Calculated properties

amorphous oxide of In and Ga in the atomic ratio 2:1, In atom (bonded to 6 O; 2.44 Å from the defect) at interstitial H (charge +1; as a hydroxyl; nearest metals Ga at 2.3 Å, In at 2.4 Å, Ga at 2.6 Å, In at 3.0 Å and In at 3.4 Å) by r2SCAN (remark: not checked against measurements; a learned potential made the glass; without the cell's charged background, about 0.2 eV higher per unit of positive charge; with the core hole its sign may differ) → initial-state contribution to the In 1s binding energy shift from the average over In atoms in the defect-free film 0.01 eV, initial-state contribution to the In 1s binding energy shift, referenced to the same atom with no defect present 0.16 eV